Simulation summary

According to r2SCAN+rVV10, C12H7LaN2O7 [Cc] has a V$_{zz}$(La) of -11.2 ×10²¹ V/m², an EFG asymmetry parameter η at the La site of 0.24, a magnitude of the La quadrupole coupling constant of 55.5 MHz and a highest NQR transition frequency for La of 11.8 MHz.
According to r2SCAN+rVV10, Mn$_{3}$Si$_{2}$Te$_{6}$ (manganese silicon telluride) [No. 163] has a V$_{zz}$(Si) of -2.91 ×10²¹ V/m², an EFG asymmetry parameter η at the Si site of 0.00, a V$_{zz}$(Te) of 39.4 ×10²¹ V/m² and an EFG asymmetry parameter η at the Te site of 0.31.